r2SCAN predicts that the (111) surface plane of Ir2Si2Th (No. 129) has a surface formation energy of 1.82 J/m^2.